* Hg3CdTe4 in P-43m: r2SCAN+rVV10 CIELAB lightness 68, CIE a* 1, yellowness (b*) 9, C* (CIELAB color) 9
* C4H5ErN2O7S in P21/c: r2SCAN+rVV10 E_form -1.21 eV per atom